First-principles data

transition-state theory on r²SCAN+rVV10 (no better than guessing on published processes) gives the initial uptake of (cyclopentadienyl)trimethoxohafnium with no inhibitor on bare Cu(111) versus hydroxylated monoclinic ZrO2(-111), with 4.5 bridging OH per nm² (partial pressure of the precursor: 10 Pa) (remark: this method missed its lab check on sticking probabilities; first steps on ideal surfaces, not a film's selectivity; the limits are for a further step that takes 1 s or no time; this approach missed its lab check on selectivity; uptake on ZrO2 may be too high) a lower limit of log10 of the uptake-rate ratio Cu(111)/ZrO2 at 250 °C of -2.5 and a lower limit of log10 of the uptake-rate ratio Cu(111)/ZrO2 at 350 °C of -4.4.